optPBE-vdW predicts that RhAsP (P2$_{1}$/c, monoclinic) (remark: doubtful: it includes the strain energy of another functional's geometry) has a formation energy per atom of -0.53 eV per atom. GW (G₀W₀@HSE06) gives a neutral Al-on-Y antisite in YInAlN3 (P21) (36-atom cell) a theoretical width of the largest electronic gap close to E$_{F}$ of 3.140 eV and a theoretical highest occupied to lowest unoccupied eigenvalue gap of 3.140 eV. HSE06 gives a (010)-oriented surface of HgSn$_{3}$SbAs (P2$_{1}$/m, monoclinic) (film thickness 6.1 Å) a density of states within about 0.2 eV of the Fermi energy of 0.322 states/eV per atom. BEEF-vdW predicts that a $\mathrm{Va_{U}}$[0] center in USeTe (Pnma, orthorhombic) (supercell size: 24 atoms, reference: pure elements) (remark: doubtful: it includes the strain energy of another functional's geometry) has a formation enthalpy of 3.44 eV.